Calculated properties

clean (2 × 1) Si(001) surface, band of the Ge-Si stretch of SiH2 bonded to C and Ge (one mode per cell) at the reacting site after the step SiH3CH3(g) → SiH2CH3* + H* (at neighbouring atoms of two dimers in one row (bare Ge and bare Ge)), 2.4 nm² cell by r2SCAN+rVV10 (remark: not checked against measurements; this method's intensities are noisy on Si and Ge, and weak ones by twofold or more; the product may have lower forms) → IIR per cell (E ⊥ surface) 0.4 km/mol
α-cristobalite SiO2(101) with a single-silanol density of 4.9 nm⁻², band of the bend of OH bonded to Si (mixed with the motion of the slab's own bonds; Si-O stretch of OH bonded to Si; 2 modes per cell) at the reacting site before the step O-H* + GaMe3 → O-GaMe2* + CH4, 1.6 nm² cell by rev-vdW-DF2 (remark: not checked against measurements) → IIR per cell (E ⊥ surface) 11 km/mol
β-phase Si3N4 (0001) surface with areal densities of 6.0 NH2/nm² and 6.0 NH/nm², band of the rock of CH3 bonded to Si (the highest in wavenumber of 3 such; 2 modes per cell) at the reacting site after the step N-H* + SiMe2(NMe2)2 → N-SiMe2(NMe2)* + HNMe2, 1.5 nm² cell by DFT-PBEsol (remark: not checked against measurements; the product may have lower forms; rough, from few k-points) → per-cell infrared absorption intensity summed over x and y in the surface plane 280 km/mol
(10-10) face of AlN whose topmost Al atoms each carry one NH2 and whose topmost N atoms each carry one H, band of the Al-N stretch of NH2 bonded to Al (mixed with the motion of the slab's own bonds; one mode per cell), 0.9 nm² cell by DFT-PBEsol (remark: not checked against measurements) → IIR per cell (E ⊥ surface) 49 km/mol